We ran DFT-LDA on antipolar orthorhombic Pbca ZrO2 with a lutetium cation fraction of 6.25% and a compensating oxygen-vacancy concentration of 1.56% of O sites (polar-phase (001) in-plane lattice, ε∥ = -2%, this phase in its lowest-energy epitaxial orientation, single quasirandom Zr30Lu2O63 supercell) (remark: not checked against measurements) and found that its relative energy with respect to the ferroelectric Pca2_1 film is -40.7 meV per formula unit.